Cd₂Pt₄YCa₃ (C2) by HSE06 hybrid DFT → mean density of states in a window of roughly ±0.4 eV centred on EF 0.353 states/eV per atom, ΔE_mix vs. Immm Ca₂Pt₂Cd and Immm Y₂Pt₂Cd 0.018 meV atom⁻¹
Ga₃MoSc₂ (R3̄m) by r²SCAN-L → mean density of states in a window of roughly ±0.4 eV centred on EF 0.669 states/eV per atom
ordered Mg₀.₅Zn₁.₅Pt (Cmmm) by OFR2 → mean density of states in a window of roughly ±0.4 eV centred on EF 0.320 states/eV per atom
ordered Ta₀.₅Nb₁.₅Se (P4mm) by rVV10 → mean density of states in a window of roughly ±0.4 eV centred on EF 0.624 states/eV per atom
Sn₃Ga₃Au₂CuZr₃ (P1̄), under biaxial strain of -3% in the (010) plane, other dimensions fixed by HSE06 hybrid DFT → mean density of states in a window of roughly ±0.4 eV centred on EF 0.296 states/eV per atom, E_strain 30.02 meV atom⁻¹, average in-plane normal stress (+ tensile, − compressive) -9.244 GPa
Sn₄AgPd (P4/mmm) by revTPSS → mean density of states in a window of roughly ±0.4 eV centred on EF 0.467 states/eV per atom
TlLa₂MgN (P4/mmm) by HSE06 hybrid DFT → mean density of states in a window of roughly ±0.4 eV centred on EF 0.257 states/eV per atom
InAgSb (Ima2) by r²SCAN-L (remark: doubtful: the k-mesh, or the interpolation on it, may be too coarse) → mean density of states in a window of roughly ±0.4 eV centred on EF 0.421 states/eV per atom